DFT results

* TaVC2 (Imm2): PBE DOS within ~0.4 eV of EF 0.811 states/eV per atom